DFT results

Q: What does DD-PBE0 give for N_O in amorphous In-Ga-Zn-O (In:Ga:Zn = 1:4:1) (at an O site originally bonded to Ga at 1.82 Å, Ga at 2.03 Å, Ga at 2.18 Å, In at 2.34 Å, Fermi level at the conduction band minimum, against ½N2 and ½O2) (remark: a learned potential made the glass; not checked against measurements, and a related check on crystals missed; a single hole may be bound too weakly; one site in one model)?
A: The formation energy of the defect in the 0 charge state is 4.81 eV.

Task: estimate the r2SCAN result for the F_O defect in amorphous InGaZnO4 with a low mass density of 5.24 g cm⁻³ (charge -1, as a fluoride ion, with two electrons trapped near it, with F bonded to Zn at 2.03 Å, In at 2.11 Å) (remark: a learned potential made the glass).
Answer: wavenumber of the highest harmonic normal mode of the defect in a frozen host 403 1/cm and Bader effective charge of that F -0.80 e

Q: What does ωB97M-V//ωB97X-D3(BJ) give for gaseous MoO2Cl (name: chlorodioxomolybdenum) (remark: a ground state's spin is unsure)?
A: The Mo 4d AO contribution to the excess-electron MO (optimized anion) is 64 %, the O 2p AO contribution to the excess-electron MO (optimized anion) is 20 %, the Cl 3p AO contribution to the excess-electron MO (optimized anion) is 9 %, the excess-electron orbital weight outside the occupied free-atom shells (relaxed anion) is 6 % and the RMS radius of the excess-electron orbital in the relaxed anion is 1.5 Å.

Task: estimate the ωB97M-V//ωB97X-D3(BJ) result for the TiCl⁻ + F dissociation channel of isolated TiFCl⁻ (remark: not checked against measurements; a ground state's spin is unsure).
Answer: D(0 K) 6.44 eV

Task: estimate the r2SCAN result for an In atom (bonded to 5 O; 2.71 Å from the defect) at an O vacancy (charge +2; the missing O was bonded to 4 In; nearest metals In at 2.2 Å, In at 2.4 Å, In at 2.4 Å, In at 2.7 Å and In at 4.0 Å) in a-In2O3 (remark: not checked against measurements; a learned potential made the glass; without the cell's charged background, about 0.2 eV higher per unit of positive charge; with the core hole its sign may differ).
Answer: initial-state ΔBE(In 1s) vs. the In mean in the defect-free film 0.37 eV and initial-state In 1s core-level shift (CLS) from the same atom's binding energy in the pristine structure 0.12 eV

Q: What does RPBE//r2SCAN+rVV10 give for the reaction H2O(g) → O(surface) + H2(g) on Al(111) surface carrying 29.0 adsorbed oxygen atoms per nm², with no termination before adsorption (0.83 nm² cell) (remark: r2SCAN+rVV10 missed its lab check; a rebuilt layer, which a real surface needn't reach)?
A: The mean differential reaction energy over the range from zero to this coverage is -1.93 eV.

Q: What does ωB97X-D3(BJ) give for gaseous PCl (name: phosphorus monochloride)?
A: The P-Cl internuclear distance is 2.011 Å.

Q: What does PBE0-D3(BJ) give for the gas-phase reaction CH2CHI → C2H2 + HI?
A: The size of the transition state's single imaginary frequency is 437 1/cm, the dTS(C-H), breaking bond is 1.11 Å, the dTS(C-I), breaking bond is 3.617 Å and the dTS(I-H), forming bond is 2.662 Å.

Task: estimate the ωB97M-V//ωB97X-D3(BJ) result for the gas-phase dissociation TiF2(NMe2)⁺ → TiF2⁺ + NMe2 (remark: not checked against measurements; unsure, as CCSD(T) disagrees).
Answer: D(0 K) 3.84 eV

Q: What does harmonic transition-state theory on RPBE//rev-vdW-DF2 give for *CH3CC → *CH2CC + *H on the Al/Co-terminated CoAl(110) facet?
A: The log10 kf(200 °C) in s⁻¹ is 1.6, the log10 kf(300 °C) in s⁻¹ is 3.5, the log10 kf(400 °C) in s⁻¹ is 4.8 and the log₁₀(k_−1/s⁻¹), reverse step, per site with θ = 1 for each reacting adsorbate, T = 300 °C is 3.9.

Task: estimate the PBE0-D3(BJ)//ωB97X-D3(BJ) result for the gas-phase dissociation CrOCl2 → CrCl2 + O (remark: not checked against measurements).
Answer: ΔE_diss(0 K) 4.45 eV

Task: estimate the r2SCAN-D4/SMD//B3LYP-D4 with no outer waters result for the aqueous equilibrium [HfF2(OH)2(H2O)2] + HF ⇌ [HfF3(OH)(H2O)2] + H2O (remark: not checked against measurements, and ωB97M-V/SMD's mean absolute error on binding constants is 8.1 log units).
Answer: base-10 logarithm of the equilibrium constant at 25 °C 10.4

Q: What does HSE06-D3//r2SCAN+rVV10 give for AlCl3 on a free-standing WS2 monolayer (coverage 0.72 per nm², intact) (remark: not checked against measurements)?
A: The adsorption energy with respect to 1/2 Al2Cl6(g) is -0.37 eV.

Q: What does B2GP-PLYP-D3(BJ)//ωB97X-D3(BJ) give for the gas-phase dissociative electron attachment e⁻ + Zr(allyl)Cl3 → Zr(allyl)Cl2 + Cl⁻ (remark: not checked against measurements)?
A: The 0 K thermochemical limit for the reaction is 0.97 eV.

Q: What does PBEsol on r2SCAN geometries give for an interstitial Ru atom in amorphous hydrogenated silicon nitride, a-SiN:H, containing 20 at.% H (charge +1, Fermi level at mid-gap, mean over cells' lowest sites) (remark: not checked against measurements; the glass is a bond-switching model; the glass settled further in some cells)?
A: The incorporation energy with respect to bulk Ru is 2.80 eV and the E_sol vs. isolated Ru atom is -4.97 eV.

Q: What does optB88-vdW//rev-vdW-DF2 give for the reaction MoH2(Cp)* → MoH(Cp)* + H* on Mo(110) (remark: this method puts whole depositions too far uphill)?
A: The ΔrE for separately adsorbed species is -0.04 eV.

Q: What does ωB97X-D3(BJ) give for gaseous GaMe3(OH2)⁻ (doublet, in loosely held pieces, anion of: aquatrimethylgallium) (remark: the ion is at best metastable)?
A: The Hirshfeld atomic charge of Ga is 0.14 e and the Hirshfeld spin on Ga is 0.59.

Task: estimate the RPBE result for Ru (P63/mmc) (in tension along [2-1-10], other stresses relaxed).
Answer: true tensile stress at 1% strain 4.37 GPa, true tensile stress at 2.5% strain 10.2 GPa, true tensile stress at 5% strain 18.1 GPa, true tensile stress at 7.5% strain 23.6 GPa, true tensile stress at 10% strain 26.8 GPa and true tensile stress at 12.5% strain 27.5 GPa

Task: estimate the r2SCAN+rVV10 result for a slab model of the orthorhombic Pca21 Hf0.5Zr0.5O2 (011) surface (free-standing, 8 cation layers) (polar axis c, Hf and Zr in alternate planes, with 3 × (O replaced by 2 F) on each face per 37 Å² cell) (remark: not checked against measurements).
Answer: average bond length in cation layer 7 from the positive polar surface 2.142 Å and average bond length in cation layer 8 from the positive polar surface 2.051 Å

Task: estimate the RPBE//rev-vdW-DF2 result for SiCl2F_ads → SiCl2_ads + F_ads on silicon-terminated tetragonal WSi2(112) (remark: not checked against measurements).
Answer: ΔrE for separately adsorbed species -0.07 eV

Q: What does scalar-relativistic r2SCAN give for an isolated system of one neutral krypton atom and one neutral tellurium atom (lowest electronic state found)?
A: The HOMO energy at 0.3 Å is -4.45 eV, the HOMO energy at 0.35 Å is -3.31 eV, the HOMO energy at 0.4 Å is -3.05 eV, the HOMO energy at 0.45 Å is -3.44 eV, the HOMO energy at 0.5 Å is -3.54 eV and the HOMO energy at 0.6 Å is -4.31 eV.

Q: What does HSE06 on r2SCAN geometries give for an In atom (bonded to 6 O at 2.08 to 2.40 Å) (the higher in coupling of 2 such) in amorphous In-Ga-Zn oxide (In:Ga:Zn = 4:2:3) (defect-free, quenched sample 2) (remark: such values missed their lab check, which had only other elements; a learned potential made the glass)?
A: The ¹¹⁵In C_Q is 291 MHz.

Q: What does r2SCAN give for an O atom (bonded to 2 Ga and 2 Zn; 3.13 Å from the defect) at an O vacancy (charge +2; the missing O was bonded to 1 In, 1 Ga and 2 Zn; nearest metals Zn at 1.7 Å, Zn at 2.1 Å, Ga at 2.3 Å, In at 2.7 Å and Zn at 3.1 Å) in amorphous In-Ga-Zn-O (In:Ga:Zn = 1:1:4) (remark: such values missed their lab check; a learned potential made the glass)?
A: The ¹⁷O quadrupole coupling constant (C_Q) is -1.98 MHz and the EFG asymmetry parameter η is 0.39.

Task: estimate the PBEsol result for aluminum- and fluorine-doped tetragonal Hf0.5Zr0.5O2 (space group P42/nmc) with Al on 3.12% of the cation sites and F on 1.56% of the anion sites (stress-free, one quasi-random Zr16Hf15AlO63F cell) (remark: not checked against measurements).
Answer: mean electronic dielectric constant 5.30

Q: What does scalar-relativistic r2SCAN give for an isolated system of one neutral fluorine atom and one neutral chromium atom (lowest electronic state found, spin-unrestricted)?
A: The ⟨S²⟩(R = 0.9 Å) is 0.76, the ⟨S²⟩(R = 1 Å) is 0.76, the ⟨S²⟩(R = 1.1 Å) is 8.75, the ⟨S²⟩(R = 1.2 Å) is 8.76, the ⟨S²⟩(R = 1.3 Å) is 8.76 and the ⟨S²⟩(R = 1.4 Å) is 8.76.

Q: What does PBE0-D3(BJ)//ωB97X-D3(BJ) give for the gas-phase reaction CoCp(CO)2 + Si(NH2)4 → Co(NHSi(NH2)3)(CO)2 + CpH (second reactant: a molecular model of an amino group; surface modeled: silicon nitride) (remark: not checked against measurements; another of the model's groups binds in the highest saddle, which may lie too low)?
A: The activation enthalpy ΔH‡ at 298 K for the singlet pathway from isolated reactants is 115.9 kJ/mol.

Task: estimate the RPBE on r2SCAN geometries result for Ag on Cu's site at the coherent twin boundary on (111) in Cu (Fm-3m) (remark: not checked against measurements).
Answer: E_seg at the site nearest the fault plane, negative for binding -0.009 eV

Task: estimate the RPBE on r2SCAN+rVV10 geometries result for one Pb atom on free-standing monolayer 1H-MoS2 with one S vacancy in the upper face (remark: not checked against measurements; assumes that the spin changes freely).
Answer: Ea for penetration of the sheet from above, from the landing site 7.72 eV and bottom-to-top penetration barrier (Eb) from the as-landed adsorbed state 6.01 eV

Task: estimate the rev-vdW-DF2 result for Sb substituting for Se in free-standing monolayer 1T-PtSe2 (remark: not checked against measurements).
Answer: q = 0 formation energy w.r.t. solid Sb and solid Se 0.96 eV

Q: What does DD-PBE0 on HSE06 geometries give for a nearest-neighbor C(Si)–C(Si) pair in beta-N4Si3 (charge +1, spin 1/2, about Cs symmetry, nucleus: Si with 4 N at 1.72 to 1.76 Å, 3.11 Å from the atom with the most spin, mean of 2 alike) (remark: the isotropic part lacks core polarization)?
A: The Si-29 contact hyperfine constant is 2.92 MHz and the ²⁹Si anisotropic hyperfine parameter b (with A∥ = a + 2b) is -0.59 MHz.

Task: estimate the r2SCAN with semicore states result for an O atom (bonded to 3 Ga at 1.83 to 2.03 Å) in amorphous Ga-Zn oxide (Ga:Zn = 2:1) (defect-free, quenched sample 1) (remark: such values missed their lab check; a learned potential made the glass).
Answer: ¹⁷O quadrupole coupling constant (C_Q) 5.92 MHz

Task: estimate the HSE06 ΔSCF on r2SCAN+rVV10 geometries result for a Cl atom (bonded to Al of the surface) of reacted HfCl4 (split into Cl3Hf (on Al and O) and Cl (on Al)) on clean a-Al2O3 slab (coverage 0.90 per nm²) (remark: its lab check passed, but had no case like this; one small patch, and a learned potential made the glass; other products may be lower).
Answer: Cl 2p3/2 core ionization energy (relative to the vacuum level of the surface with no adsorbate, calibrated using one experimental peak) 204.24 eV